With r2SCAN+rVV10, we obtain for tetradymite (Bi2Te2S) (space group R-3m) (at 600 K) a κ$_{lat}$ (a axis) of 1.3 W/mK and a κ$_{ph}$ ∥ b of 1.3 W/mK. Calculations on trigonal GaSnAsO$_6$ (space group P-31c, #163) (temp. 300 K) with r2SCAN yield a lattice thermal conductivity κ$_L$ of 23 W/mK, a k$_L$ (no isotope scattering) of 23 W/mK, a lattice thermal conductivity at a grain size of 100 nm of 11 W/mK, a thermal diffusivity of the lattice of 8.0 mm²/s, an isochoric heat capacity per unit volume of 2.87 MJ/(m³ K) and an anharmonic phonon linewidth as a percentage of phonon frequency (weighted by heat capacity) of 0.97. With r2SCAN, we obtain for AgTiTeO6 (space group C2/c) (at 300 K) a κ$_{lat}$ (a axis) of 8.6 W/mK, a κ$_{ph}$ ∥ b of 7.4 W/mK and a lattice thermal conductivity along [001] of 3.6 W/mK. With r2SCAN, we obtain for BaSi2O5 (space group Pnma) (at 300 K) a κ$_{lat}$ (a axis) of 1.5 W/mK, a κ$_{ph}$ ∥ b of 2.8 W/mK and a lattice thermal conductivity along [001] of 3.0 W/mK.